First-principles data

Calculations on wurtzite AlN co-doped with Mg (16.7% of cation sites) and Ti (16.7% of cation sites) ((0001) film, in-plane biaxial strain 0%, a single quasi-random Al32Mg8Ti8N48 configuration) with r2SCAN+rVV10 yield an effective coordination number of nitrogen of 3.8 and a mean bond length at N sites of 1.915 Å.

With CCSD(T)//ωB97X-D3(BJ), we obtain for the gas-phase dissociative ionization e⁻ + AlHPh → AlH⁺ + Ph + 2 e⁻ (remark: not checked against measurements) a thermochemical threshold at 0 K of 10.69 eV.